Computed values

At the r2SCAN level, copper tungsten oxide (Cu4WO5) [#5] shows a net magnetization of 0.00 μ_B/atom.